r2SCAN+SOC gives tetragonal silver indium sulfide (remark: The undoped crystal's own electrons and holes change the coefficient by 10 μV/K or more up to 10¹⁸ per cm³ at 900 K, and the second set's often at heavier doping and lower temperature too. Those values hang on the gap, and on giving electrons and holes the same relaxation time. r2SCAN usually makes a gap too narrow. HSE06 gives these bands a gap of 1.48 eV) an intrinsic electrical conductivity divided by the relaxation time at 600 K of 0.0016 ×10¹⁸ per Ω m s and an intrinsic electrical conductivity divided by the relaxation time at 900 K of 0.045 ×10¹⁸ per Ω m s.

HSE06+SOC predicts that orthorhombic PbSn3Te4 (space group Cmmm) has an intrinsic electrical conductivity divided by the relaxation time at 300 K of 0.77 ×10¹⁸ per Ω m s, an intrinsic electrical conductivity divided by the relaxation time at 600 K of 2.4 ×10¹⁸ per Ω m s and an intrinsic electrical conductivity divided by the relaxation time at 900 K of 5.3 ×10¹⁸ per Ω m s.

HSE06+SOC predicts that CuPt-ordered GaAlAs2 has an intrinsic electrical conductivity divided by the relaxation time at 900 K of 0.00019 ×10¹⁸ per Ω m s.

r2SCAN+SOC gives tetragonal Zn5TeSe4 (space group I-4m2) a relaxation-time-normalized electrical conductivity of the undoped crystal parallel to the a axis at 900 K of 0.00089 ×10¹⁸ per Ω m s and an undoped conductivity σ along lattice vector c divided by scattering time τ at 900 K of 0.00074 ×10¹⁸ per Ω m s.

r2SCAN+SOC gives tetragonal HgCd3Te4 (space group I-42m) (remark: The undoped crystal's own electrons and holes change the coefficient by 10 μV/K or more up to 10¹⁸ per cm³ at 600 K and up to 10¹⁹ at 900 K, and the second set's often at heavier doping and lower temperature too. Those values hang on the gap, and on giving electrons and holes the same relaxation time. r2SCAN usually makes a gap too narrow. HSE06 gives these bands a gap of 0.87 eV) an intrinsic electrical conductivity divided by the relaxation time at 300 K of 4.9e-05 ×10¹⁸ per Ω m s, an intrinsic electrical conductivity divided by the relaxation time at 600 K of 0.020 ×10¹⁸ per Ω m s and an intrinsic electrical conductivity divided by the relaxation time at 900 K of 0.18 ×10¹⁸ per Ω m s.

r2SCAN+SOC gives monoclinic GaAl2P3 (space group Cc) an intrinsic σ/τ along the most conductive axis at 900 K of 0.00010 ×10¹⁸ per Ω m s, an electrical conductivity divided by relaxation time (undoped, second-best conducting axis, 900 K) of 9.7e-05 ×10¹⁸ per Ω m s and a σ_3/τ (undoped, 900 K) of 9.6e-05 ×10¹⁸ per Ω m s.

HSE06+SOC predicts that hexagonal CaGa2P2 (space group P6_3/mmc) has a relaxation-time-normalized electrical conductivity of the undoped crystal parallel to the a axis at 600 K of 0.0041 ×10¹⁸ per Ω m s, a relaxation-time-normalized electrical conductivity of the undoped crystal parallel to the a axis at 900 K of 0.086 ×10¹⁸ per Ω m s, an undoped conductivity σ along lattice vector c divided by scattering time τ at 600 K of 0.0065 ×10¹⁸ per Ω m s and an undoped conductivity σ along lattice vector c divided by scattering time τ at 900 K of 0.13 ×10¹⁸ per Ω m s.

r2SCAN+SOC predicts that Ba4Bi2O9 (space group P-1) (remark: The undoped crystal's own electrons and holes change the coefficient by 10 μV/K or more up to 10¹⁸ per cm³ at 900 K, and the second set's often at heavier doping and lower temperature too. Those values hang on the gap, and on giving electrons and holes the same relaxation time. r2SCAN usually makes a gap too narrow. HSE06 gives these bands a gap of 2.25 eV; The holes are so heavy that they may hop rather than move in bands, which the calculation assumes) has an intrinsic electrical conductivity divided by the relaxation time at 900 K of 0.0017 ×10¹⁸ per Ω m s.

r2SCAN+SOC gives SiAsSe3 (space group R-3) a relaxation-time-normalized electrical conductivity of the undoped crystal parallel to the a axis at 900 K of 0.0023 ×10¹⁸ per Ω m s and an undoped conductivity σ along lattice vector c divided by scattering time τ at 900 K of 0.0039 ×10¹⁸ per Ω m s.

r2SCAN+SOC gives monoclinic SrPt4P6 (space group C2/c) (remark: The undoped crystal's own electrons and holes change the coefficient by 10 μV/K or more up to 10¹⁸ per cm³ at 600 K and up to 10¹⁹ at 900 K, and the second set's often at heavier doping and lower temperature too. Those values, of which some even have their sign reversed, hang on the gap, and on giving electrons and holes the same relaxation time. r2SCAN usually makes a gap too narrow. HSE06 gives these bands a gap of 0.84 eV) an intrinsic electrical conductivity divided by the relaxation time at 300 K of 4.6e-05 ×10¹⁸ per Ω m s, an intrinsic electrical conductivity divided by the relaxation time at 600 K of 0.035 ×10¹⁸ per Ω m s and an intrinsic electrical conductivity divided by the relaxation time at 900 K of 0.40 ×10¹⁸ per Ω m s.

HSE06+SOC predicts that BaLaCuSe3 (space group Cmcm) has a relaxation-time-normalized electrical conductivity of the undoped crystal parallel to the a axis at 900 K of 6.9e-05 ×10¹⁸ per Ω m s, a σ_bb/τ at zero doping and T = 900 K of 4e-05 ×10¹⁸ per Ω m s and an undoped conductivity σ along lattice vector c divided by scattering time τ at 900 K of 3.3e-05 ×10¹⁸ per Ω m s.

r2SCAN+SOC predicts that monoclinic Ag2Al2TeSe3 (space group C2) has an intrinsic electrical conductivity divided by the relaxation time at 900 K of 0.00023 ×10¹⁸ per Ω m s.